Crystal, Symmetry, Functional, Result
AuSb, Cmcm, r2SCAN+rVV10, number of electrons in occupied 5d states per Au atom 9.6; mean energy of the filled gold 5d states measured from the Fermi level -4.99 eV; number of electrons in occupied 5s states per Sb atom 1.9; mean energy of the filled antimony 5s states measured from the Fermi level -9.20 eV; number of electrons in occupied 5p states per Sb atom 3.3; mean energy of the filled antimony 5p states measured from the Fermi level -3.31 eV
GaLaPt, "P-6m2, hexagonal", r²SCAN, number of electrons in occupied 5d states per La atom 2.0; mean energy of the filled lanthanum 5d states measured from the Fermi level -2.72 eV; number of electrons in occupied 4f states per La atom 0.2; mean energy of the filled lanthanum 4f states measured from the Fermi level -1.88 eV; number of electrons in occupied 5d states per Pt atom 9.0; mean energy of the filled platinum 5d states measured from the Fermi level -3.35 eV
TiCu5Au6, Immm, r²SCAN, number of electrons in occupied 3d states per Ti atom 2.9; mean energy of the filled titanium 3d states measured from the Fermi level -2.52 eV; number of electrons in occupied 3d states per Cu atom 9.8; mean energy of the filled copper 3d states measured from the Fermi level -2.63 eV; number of electrons in occupied 5d states per Au atom 9.7; mean energy of the filled gold 5d states measured from the Fermi level -5.01 eV
AlFe2Y, "Pmma, orthorhombic", r²SCAN, number of electrons in occupied 4d states per Y atom 2.2; mean energy of the filled yttrium 4d states measured from the Fermi level -2.16 eV; number of electrons in occupied 3d states per Fe atom 6.8; mean energy of the filled iron 3d states measured from the Fermi level -2.36 eV; number of electrons in occupied 3p states per Al atom 2.4; mean energy of the filled aluminum 3p states measured from the Fermi level -2.48 eV
B3Pt5Rh, "C2/m, monoclinic", r²SCAN, number of electrons in occupied 4d states per Rh atom 8.3; mean energy of the filled rhodium 4d states measured from the Fermi level -2.55 eV; number of electrons in occupied 5d states per Pt atom 8.9; mean energy of the filled platinum 5d states measured from the Fermi level -3.78 eV; number of electrons in occupied 2p states per B atom 2.5; mean energy of the filled boron 2p states measured from the Fermi level -5.52 eV
AgBaC2O6, "C2/c, monoclinic", r²SCAN, "number of electrons in occupied 2p states per O atom 4.8; oxygen 2p band centre (filled states only, valence band top at zero) -3.40 eV"
RbKPaBr6, P-31c, r2SCAN+rVV10, "number of electrons in occupied 4p states per Rb atom 6.0; rubidium 4p band centre (filled states only, valence band top at zero) -11.25 eV; number of electrons in occupied 3p states per K atom 6.0; potassium 3p band centre (filled states only, valence band top at zero) -13.94 eV; number of electrons in occupied 6d states per Pa atom 2.2; number of electrons in occupied 5f states per Pa atom 1.8"
NiAs2O6, P-31m, r2SCAN+U, "number of electrons in occupied 3d states per Ni atom 8.2; nickel 3d band centre (filled states only, valence band top at zero) -2.39 eV; number of electrons in occupied 4s states per As atom 0.7; arsenic 4s band centre (filled states only, valence band top at zero) -9.81 eV; number of electrons in occupied 4p states per As atom 1.2; arsenic 4p band centre (filled states only, valence band top at zero) -5.71 eV"
GeTe2Ti6, "P-62m, hexagonal", r²SCAN, number of electrons in occupied 5s states per Te atom 1.6; mean energy of the filled tellurium 5s states measured from the Fermi level -13.34 eV; number of electrons in occupied 5p states per Te atom 4.4; mean energy of the filled tellurium 5p states measured from the Fermi level -5.24 eV
β-K2SO4-type cesium tetrachlorozincate, -, r2SCAN+rVV10, "number of electrons in occupied 5p states per Cs atom 6.0; cesium 5p band centre (filled states only, valence band top at zero) -5.99 eV; number of electrons in occupied 3d states per Zn atom 10; zinc 3d band centre (filled states only, valence band top at zero) -4.69 eV; number of electrons in occupied 3p states per Cl atom 5.7; chlorine 3p band centre (filled states only, valence band top at zero) -1.03 eV"
CoRu3Ir12, P4/mmm, r²SCAN, number of electrons in occupied 3d states per Co atom 7.6; mean energy of the filled cobalt 3d states measured from the Fermi level -2.76 eV; number of electrons in occupied 4d states per Ru atom 7.2; mean energy of the filled ruthenium 4d states measured from the Fermi level -3.40 eV; number of electrons in occupied 5d states per Ir atom 7.8; mean energy of the filled iridium 5d states measured from the Fermi level -3.91 eV
MgRaSi, "P4/nmm, tetragonal", r²SCAN, number of electrons in occupied 3p states per Si atom 4.4; mean energy of the filled silicon 3p states measured from the Fermi level -1.67 eV
Sr3Ag2Si4, C2/m, r²SCAN, number of electrons in occupied 4d states per Ag atom 9.8; mean energy of the filled silver 4d states measured from the Fermi level -5.39 eV; number of electrons in occupied 3p states per Si atom 3.5; mean energy of the filled silicon 3p states measured from the Fermi level -2.53 eV
AcLa3Na4Se8, "R-3m, rhombohedral", r2SCAN+rVV10, "number of electrons in occupied 5d states per La atom 1.8; number of electrons in occupied 4f states per La atom 0.2; lanthanum 4f band centre (filled states only, valence band top at zero) -0.70 eV; number of electrons in occupied 6d states per Ac atom 1.9; number of electrons in occupied 5f states per Ac atom 0.5; actinium 5f band centre (filled states only, valence band top at zero) -1.94 eV"
CoGeTm, "Pnma, orthorhombic", r²SCAN, number of electrons in occupied 4p states per Ge atom 3.2; mean energy of the filled germanium 4p states measured from the Fermi level -3.12 eV
Al2CrIr, "Fm-3m, cubic", r²SCAN, number of electrons in occupied 3d states per Cr atom 5.2; mean energy of the filled chromium 3d states measured from the Fermi level -2.99 eV; number of electrons in occupied 5d states per Ir atom 8.2; mean energy of the filled iridium 5d states measured from the Fermi level -3.99 eV; number of electrons in occupied 3p states per Al atom 2.2; mean energy of the filled aluminum 3p states measured from the Fermi level -4.90 eV
AsI6NaTl2, "R3, rhombohedral", r2SCAN+rVV10, "number of electrons in occupied 6s states per Tl atom 2.0; thallium 6s band centre (filled states only, valence band top at zero) -4.06 eV; number of electrons in occupied 6p states per Tl atom 0.9; number of electrons in occupied 4s states per As atom 2.0; arsenic 4s band centre (filled states only, valence band top at zero) -10.16 eV; number of electrons in occupied 4p states per As atom 2.7"
Mg2Sn2Sr, "P4/nmm, tetragonal", r²SCAN, number of electrons in occupied 5s states per Sn atom 1.7; mean energy of the filled tin 5s states measured from the Fermi level -7.63 eV; number of electrons in occupied 5p states per Sn atom 4.0; mean energy of the filled tin 5p states measured from the Fermi level -2.39 eV
chalcopyrite BeP2Sn, -, r²SCAN, "number of electrons in occupied 5s states per Sn atom 1.3; tin 5s band centre (filled states only, valence band top at zero) -8.00 eV; number of electrons in occupied 5p states per Sn atom 2.2; number of electrons in occupied 3p states per P atom 3.6; phosphorus 3p band centre (filled states only, valence band top at zero) -3.02 eV"
I6In2KRb3, "C2/m, monoclinic", r2SCAN+rVV10, "number of electrons in occupied 4p states per Rb atom 6.0; rubidium 4p band centre (filled states only, valence band top at zero) -10.40 eV; number of electrons in occupied 3p states per K atom 6.0; potassium 3p band centre (filled states only, valence band top at zero) -13.23 eV; number of electrons in occupied 5s states per In atom 2.0; indium 5s band centre (filled states only, valence band top at zero) -2.43 eV"
InRh3S2Sn, "R-3m, rhombohedral", r²SCAN, number of electrons in occupied 4d states per Rh atom 8.2; mean energy of the filled rhodium 4d states measured from the Fermi level -3.08 eV; number of electrons in occupied 5s states per In atom 1.2; mean energy of the filled indium 5s states measured from the Fermi level -5.97 eV; number of electrons in occupied 5p states per In atom 1.8; number of electrons in occupied 5s states per Sn atom 1.5
K2RaAm2O7, I4/mmm, r²SCAN, "number of electrons in occupied 2p states per O atom 4.8; oxygen 2p band centre (filled states only, valence band top at zero) -2.32 eV"
La3PtSe2, "Immm, orthorhombic", r2SCAN+rVV10, number of electrons in occupied 4p states per Se atom 4.5; mean energy of the filled selenium 4p states measured from the Fermi level -3.95 eV
CeHfLi2Se4, "P2/m, monoclinic", r²SCAN, number of electrons in occupied 5d states per Ce atom 2.0; number of electrons in occupied 4f states per Ce atom 1.2; mean energy of the filled cerium 4f states measured from the Fermi level -0.79 eV; number of electrons in occupied 5d states per Hf atom 2.7; number of electrons in occupied 4p states per Se atom 4.7; mean energy of the filled selenium 4p states measured from the Fermi level -4.12 eV